Task: estimate the rev-vdW-DF2//r²SCAN+rVV10 result for (2,4-dimethylpentadienyl)(ethylcyclopentadienyl)ruthenium adsorbed on a full inhibitor layer of aniline (bound by aniline → C6H6N* + ½ H2; 5.4 per nm²), less one molecule per cell, on clean Cu(111) (slab cell with a surface area of 1.48 nm²) (remark: not checked against measurements).
Answer: molecular adsorption energy (negative if bound) -0.56 eV

Task: estimate the optB88-vdW//r²SCAN+rVV10 result for MoCl5 adsorbed on α-cristobalite SiO2(101) with 4.9 Cl per nm² (1.63 nm² cell) (remark: not checked against measurements).
Answer: molecular adsorption energy (negative if bound) -0.53 eV

Q: What does r²SCAN+rVV10 give for MoCl5 adsorbed on a full inhibitor layer of butanal (bound by butanal → C4H7O* + ½ H2; 5.4 per nm²) on bare Pt(111) (1.67 nm² cell) (remark: not checked against measurements; the adsorbed precursor is ionized, so this holds only at about one per cell; the reference layer relaxed to a lower form)?
A: The molecular adsorption energy (negative if bound) is -0.94 eV.

Task: estimate the r²SCAN+rVV10 result for Mo(CO)6 adsorbed on a full inhibitor layer of trimethoxy(phenyl)silane (bound by SiPh(OMe)3 → SiC9H13O3* + ½ H2; 1.3 per nm²), less one molecule per cell, on bare W(110) (1.48 nm² cell) (remark: not checked against measurements; the adsorbed molecule has taken so much charge that it has all but reacted).
Answer: molecular adsorption energy (negative if bound) -5.23 eV